Calculated properties

At the DD-r²SCAN level, Ge on Si's site next to interstitial F in diamond cubic Si (Fd-3m) (net spin 1 μB at charge 0 and 0 μB at charge -1, in a metastable form at charge -1) (remark: one charge is never the lowest (negative U); it has rearranged away from the named sites; the pair isn't bound at some charges; one charge would lose its carrier to a band; such barriers missed their lab check, and real ones can be far lower) shows an electron capture barrier Eb (classical, CCD, initial charge state q = 0) of 0.05 eV, a Marcus barrier height for electron trapping at the defect with charge 0 of 0.05 eV and a ΔEb for h⁺ capture (Marcus), initial charge state -1 of 2.01 eV.

According to HSE06, a Pd-on-Mg substitution (Pd_Mg) in magnesia (Fm-3m, cubic) (μ_tot(q = +1) = 1 μB, μ_tot(q = 0) = 2 μB) (remark: from an extrapolated curve; such barriers missed their lab check, and real ones can be far lower) has a classical hole-capture energy barrier from the crossing of the configuration-coordinate curves, initial charge 0 of 0.14 eV.

At the DD-r²SCAN level, a N-on-O substitution (N_O) in tetragonal germanium oxide (spin state with total moment 0 μB for defect charge +5 and 1 μB for defect charge +4, metastable form of the defect at charge +4) (remark: it has rearranged away from the named sites; the same atoms are lower as another defect; an unsure charge correction; such barriers missed their lab check, and real ones can be far lower) shows a classical hole-capture energy barrier from the crossing of the configuration-coordinate curves, initial charge +4 of 0.43 eV.

At the r2SCAN level, a Ca–F defect pair (Ca_Hf–F_i) in baddeleyite-type hafnium dioxide (μ_tot(q = -1) = 0 μB, μ_tot(q = -2) = 1 μB) (remark: the same atoms are lower as another defect; a lower electronic state was found; it has rearranged away from the named sites; one charge is never the lowest (negative U); the host also self-traps holes; such barriers missed their lab check, and real ones can be far lower) shows a classical hole-capture energy barrier from the crossing of the configuration-coordinate curves, initial charge -2 of 0.04 eV.

At the r2SCAN level, a Si–O defect pair (Si_C–O_i) in 4H-silicon carbide (C(k) site, total magnetization 1 μ_B (q = +1) and 0 μ_B (q = 0)) (remark: one charge is never the lowest (negative U); the carrier changes its orbital on the way; such barriers missed their lab check, and real ones can be far lower) shows an electron capture barrier Eb (classical, CCD, initial charge state q = +1) of 0.43 eV, a Marcus barrier height for electron trapping at the defect with charge +1 of 0.47 eV and a ΔEb for h⁺ capture (Marcus), initial charge state 0 of 0.00 eV.

According to DD-r²SCAN, Y on Zr's site next to interstitial H in HfZrO4 (Pc) (net spin 1 μB at charge -1 and 0 μB at charge -2, in a metastable form at charge -1) (remark: one charge is never the lowest (negative U); such barriers missed their lab check, and real ones can be far lower) has an electron capture barrier Eb (classical, CCD, initial charge state q = -1) of 0.12 eV and a Marcus barrier height for electron trapping at the defect with charge -1 of 0.20 eV.

At the HSE06 level, an Os-on-Sn substitution (Os_Sn) in rutile stannic oxide (spin state with total moment 0 μB for defect charge +2 and 1 μB for defect charge +1, metastable form of the defect at charge +1) (remark: a lower electronic state was found; such barriers missed their lab check, and real ones can be far lower) shows an electron capture barrier Eb (classical, CCD, initial charge state q = +2) of 0.26 eV, a Marcus barrier height for electron trapping at the defect with charge +2 of 0.27 eV, a classical hole-capture energy barrier from the crossing of the configuration-coordinate curves, initial charge +1 of 0.05 eV and a ΔEb for h⁺ capture (Marcus), initial charge state +1 of 0.05 eV.

According to DD-r²SCAN, a Ga–vacancy defect pair (Ga_Zn–Va_Zn) in wurtzite zinc(II) oxide (P63mc, hexagonal) (μ_tot(q = 0) = 1 μB, μ_tot(q = -1) = 0 μB) (remark: the carrier changes its orbital on the way; such barriers missed their lab check, and real ones can be far lower) has an electron capture barrier Eb (classical, CCD, initial charge state q = 0) of 0.24 eV, a Marcus barrier height for electron trapping at the defect with charge 0 of 0.39 eV and a ΔEb for h⁺ capture (Marcus), initial charge state -1 of 0.06 eV.

According to r2SCAN, an As-on-O substitution (As_O) in c-indium sesquioxide (μ_tot(q = +2) = 1 μB, μ_tot(q = +1) = 0 μB) (remark: it has rearranged away from the named sites; one charge is never the lowest (negative U); from an extrapolated curve; such barriers missed their lab check, and real ones can be far lower) has an electron capture barrier Eb (classical, CCD, initial charge state q = +2) of 0.00 eV.

According to HSE06, Os on Ti's site in rutile TiO2 (P42/mnm) (net spin 0 μB at charge +4 and 1 μB at charge +3) (remark: an unsure charge correction; depends on the cell's size; the host also self-traps holes; such barriers missed their lab check, and real ones can be far lower) has a classical hole-capture energy barrier from the crossing of the configuration-coordinate curves, initial charge +3 of 0.00 eV and a ΔEb for h⁺ capture (Marcus), initial charge state +3 of 0.00 eV.

According to HSE06, a F–vacancy defect pair (F_O–Va_Ga) in β-gallia (C2/m, monoclinic) (4 O around the Ga site (mean 1.84 Å) and 3 Ga around the O site (mean 1.91 Å), M = 3 μ_B for charge +1, 2 μ_B for charge 0, charge 0 in its metastable form) (remark: the spin is unsure; from an extrapolated curve; such barriers missed their lab check, and real ones can be far lower) has an electron capture barrier Eb (classical, CCD, initial charge state q = +1) of 0.68 eV.

At the HISS level, a Mn–vacancy defect pair (Mn_Ga–Va_N) in wurtzite gallium(III) nitride (P63mc, hexagonal) (spin state with total moment 4 μB for defect charge +1 and 5 μB for defect charge 0, metastable form of the defect at charge +1) (remark: the carrier changes its orbital on the way; such barriers missed their lab check, and real ones can be far lower) shows an electron capture barrier Eb (classical, CCD, initial charge state q = +1) of 1.40 eV, a Marcus barrier height for electron trapping at the defect with charge +1 of 2.26 eV and a ΔEb for h⁺ capture (Marcus), initial charge state 0 of 0.02 eV.

At the HSE06 level, Cu on La's site in hexagonal La2O3 (P-3m1) (net spin 0 μB at charge 0 and 1 μB at charge -1) (remark: it has rearranged away from the named sites; such barriers missed their lab check, and real ones can be far lower) shows an electron capture barrier Eb (classical, CCD, initial charge state q = 0) of 1.29 eV and a Marcus barrier height for electron trapping at the defect with charge 0 of 1.23 eV.

At the HSE06 level, a substitutional O dopant (O_C) in carbon (Fd-3m, cubic) (μ_tot(q = -1) = 1 μB, μ_tot(q = -2) = 0 μB) (remark: such barriers missed their lab check, and real ones can be far lower) shows an electron capture barrier Eb (classical, CCD, initial charge state q = -1) of 0.00 eV and a Marcus barrier height for electron trapping at the defect with charge -1 of 0.00 eV.

At the r2SCAN level, a vacancy of Ge next to interstitial O in zinc-blende SiGe (F-43m) (an ordered alloy, net spin 0 μB at charge 0 and 1 μB at charge -1, in a metastable form at charge -1) (remark: such barriers missed their lab check, and real ones can be far lower) shows an electron capture barrier Eb (classical, CCD, initial charge state q = 0) of 0.10 eV, a Marcus barrier height for electron trapping at the defect with charge 0 of 0.11 eV and a ΔEb for h⁺ capture (Marcus), initial charge state -1 of 0.22 eV.

According to HSE06, C on N's site next to a vacancy of Al in wurtzite AlN (P63mc) (net spin 1 μB at charge +1 and 0 μB at charge 0, in a metastable form at charge +1) (remark: it has rearranged away from the named sites; one charge is never the lowest (negative U); the same atoms are lower as another defect; such barriers missed their lab check, and real ones can be far lower) has an electron capture barrier Eb (classical, CCD, initial charge state q = +1) of 1.87 eV, a Marcus barrier height for electron trapping at the defect with charge +1 of 2.02 eV and a ΔEb for h⁺ capture (Marcus), initial charge state 0 of 0.35 eV.